First-principles data

orthorhombic TiCoSi [Pnma, no. 62], uniaxially strained by +1% along [100]
functional: WC
density of states within about 0.4 eV of the Fermi level: 0.757 states/eV per atom

MnHfSb2 [P-3m1]
functional: TASK
net moment: 1.1 μB/atom